B27 SiTi; PET-MAD-S 1.6 (machine-learned potential); average volume per atom 15 Å³/atom
Lu2N3Y (Immm, No. 71); r2SCAN; calculated lowest direct band-gap energy E_dir 0.920 eV
layered CoLiO2 (R-3m, No. 166), (11-20) slab, 7.0 Å film; LAK; EA 4.4 eV
PdSi (P213, No. 198); PBEsol+SOC; electronic DOS in a window of about ±0.4 eV centered on the Fermi energy 0.380 states/eV per atom